Computed values

- InAlO3 (space group R-3c), on the lattice of LaAlO3: PBEsol mean NN distance 2.000 Å, avg. NN distance at the In site (12 neighbors) 2.702 Å
- monoclinic Ge2Ni7PtSi6 (space group No. 6), (010) plane strained biaxially by +2.4%, remaining dimensions unchanged: PBEsol mean NN distance 2.325 Å, shortest Si–neighbor distance in the first coordination shell 2.265 Å, longest Si–X distance (X = first-shell neighbor) 2.804 Å